Simulation summary

## monoclinic ordered Ba<sub>0.5</sub>Sr<sub>0.5</sub>Ta<sub>2</sub>O<sub>6</sub> (P2/m, monoclinic)
MACE-MPA-0 (machine-learned potential) results
remark: doubtful: the cell and its end members may not have kept one structure
energy of mixing from BaTa2O6 and SrTa2O6 in the Pbam structure: 3.722 meV/atom